| compound | symmetry | theory | result |
|---|---|---|---|
| Cl6 Fe1 Mn1 Rb2 | Immm | r2SCAN+U+rVV10 | electron effective mass me* along the a direction 2.3 m_0; electron effective mass along c 4.0 m_0; electron m* (∥ b) 6.0 m_0 |
| ordered Cs1.5Rb0.5KAs | P3m1 | r2SCAN+rVV10 | electron eff. mass (ab plane) 0.21 m_0; electron effective mass along c 0.20 m_0 |
| RaCuCmO2(BO3) | P4bm | r2SCAN meta-GGA | electron eff. mass (ab plane) 0.68 m_0; electron effective mass along c 48 m_0 |
| Ag1 Br5 K6 | C2/m | r2SCAN+rVV10 | effective mass of electrons at an angle of 19° to the normal of the ab plane 1.0 m_0; electron effective mass in a direction tilted 19 degrees from the a axis 1.4 m_0; electron m* (∥ b) 1.7 m_0 |
| ZrCl4 | P2/c | r2SCAN+rVV10 | electron effective mass along c 3.1 m_0; electron m* (∥ b) 5.5 m_0; electron effective mass perpendicular to the bc plane 6.3 m_0 |
| PbMgZnF6 | P-31c | r2SCAN meta-GGA | electron eff. mass (ab plane) 0.64 m_0; electron effective mass along c 0.66 m_0 |
| C5H6Br2N2 | Cmce | r2SCAN+rVV10 | electron m* (∥ b) 3.7 m_0; electron effective mass me* along the a direction 9.7 m_0; electron effective mass along c 50 m_0 |
| Na3 S8 Tb3 Zr1 | R-3m | r2SCAN meta-GGA | electron eff. mass (ab plane) 0.59 m_0; electron effective mass along c 1.8 m_0 |
| Li6 O12 V5 | P1 | r2SCAN+U | electron effective mass at 8° from [11−1] 1.0 m_0; electron effective mass at 4° from [1−10] 3.6 m_0; electron effective mass at 28° from [110] 19 m_0 |
| Cl8 Ge2 K1 V1 | P-1 | r2SCAN+U+rVV10 | electron effective mass at 10° from [1−10] 5.8 m_0; electron effective mass at 3° from [111] 9.2 m_0; electron effective mass at 16° from [11−1] 30 m_0 |
| KBaBP2O8 | Cc | r2SCAN meta-GGA | me* (14° from [001]) 0.54 m_0; electron mass transverse to that direction 0.59 m_0 |
| K4HfSe4 | P42/nmc | r2SCAN+rVV10 | electron eff. mass (ab plane) 0.56 m_0; electron effective mass along c 0.86 m_0 |
| N2 Pa1 Pu1 Se1 | I4mm | r2SCAN meta-GGA | electron eff. mass (ab plane) 1.2 m_0; electron effective mass along c 6.1 m_0 |
| C1 Ni1 O4 | P21 | r2SCAN+U | electron effective mass me* along the a direction 3.0 m_0 |
| H3 Li1 S2 | C2/m | r2SCAN+rVV10 | me* (6° from [001]) 0.40 m_0; electron m* (∥ b) 0.92 m_0; me* (6° from a*) 1.0 m_0 |
| Tl4Y3BiS8 | R-3m | r2SCAN+rVV10 | electron eff. mass (ab plane) 0.43 m_0; electron effective mass along c 0.34 m_0 |